Computed values

1. anatase TiO$_2$, Zn substitutional on Ti, charge -1, spin 1/2, about C2v symmetry, nucleus: Ti with 6 O at 1.84 to 2.07 Å, 2.07 Å from the atom with the most spin, mean of 2 alike: HSE06 (remark: this charge is never the stable one) smallest-magnitude principal value of the ⁴⁷Ti hyperfine tensor 3.05 MHz, principal value of A(⁴⁷Ti) with the second-largest magnitude 3.52 MHz, ⁴⁷Ti principal hyperfine coupling constant (largest in magnitude) 3.67 MHz, core contribution to A$_{iso}$(⁴⁷Ti) -1.14 MHz
2. baddeleyite-type HfO$_2$, Ti substitutional on Hf adjacent to a N interstitial defect, charge +2, spin 1/2, about C1 symmetry, nucleus: Ti with 7 O at 1.88 to 2.22 Å and 1 N at 2.59 Å, part of the defect, 2.59 Å from the atom with the most spin: HSE06 (remark: transition-metal guests' couplings missed their lab check) smallest-magnitude principal value of the ⁴⁷Ti hyperfine tensor -1.84 MHz, principal value of A(⁴⁷Ti) with the second-largest magnitude -2.48 MHz, ⁴⁷Ti principal hyperfine coupling constant (largest in magnitude) -3.28 MHz, core contribution to A$_{iso}$(⁴⁷Ti) 0.14 MHz
3. antiferrodistortive SrTiO$_3$, Tc substitutional on Ti, charge -1, spin 1, about C2h symmetry, nucleus: Ti with 6 O at 1.92 to 1.99 Å, 3.9 Å from the atom with the most spin, mean of 2 alike: HSE06 (remark: hardly checked against measurements for such a metal; some of the distortion may be the host's own) smallest-magnitude principal value of the ⁴⁷Ti hyperfine tensor 0.99 MHz, principal value of A(⁴⁷Ti) with the second-largest magnitude 1.38 MHz, ⁴⁷Ti principal hyperfine coupling constant (largest in magnitude) 1.45 MHz, core contribution to A$_{iso}$(⁴⁷Ti) 0.73 MHz